Au$_4$CuNiPd$_2$(113) surface [P4/mmm, #123] was studied in DFT (PBEsol), where its E$_{vac}$ − E$_F$ equals 5.20 eV.
Within hybrid DFT (HSE06), Ca$_4$ZrSi$_4$O$_{14}$·5H$_2$O [P1, #1] is found to have a calculated energy band gap of 5.91 eV.
Within r2SCAN+rVV10, In$_2$O$_6$SnZn [Pna2$_1$, #33] is found to have a formation enthalpy of -1.83 eV per atom.
In experiments on TiSe2 (P-3m1), the cohesive energy is 4.49 eV per atom (heats of formation). In experiments on TiSe2 (hexagonal, P-3m1), the density is 5.26 g/cm³. Within r2SCAN+rVV10, 1T-titanium diselenide (NM calculation) is found to have a mass per unit volume of 5.17 g/cc, a cohesive energy (E$_{coh}$) of 4.74 eV per atom and a DOS(E$_F$) of 0.177 per eV per atom.
BeMn$_3$O$_4$ [P-43m, #215] was studied in r2SCAN+U, where its largest site-resolved magnetic moment equals 3.98 Bohr magnetons, its magnetisation μ$_{0M}$ equals 0.00 T and its magnetic energy difference ΔE = E$_{other}$ − E$_{FM}$ (lowest-energy other order) equals -199 meV per magnetic atom.
Within DFT (r2SCAN), Co$_2$N$_5$TaZr$_2$ [P-3m1, #164] is found to have a formation enthalpy of -1.02 eV per atom.
Within r2SCAN+U, LiCrB2O5(OH) [P-1] is found to have a shear modulus of 93 GPa and a Young's modulus (Y) of 225 GPa.
Measurements on Na2SiO3 (Cmc21) find a density of 2.61 g/cm³ (orthorhombic, 293 K). Within SCAN, Na$_2$SiO$_3$ (sodium metasilicate) [Cmc2$_1$, #36] is found to have a mass per unit volume of 2.69 g/cc.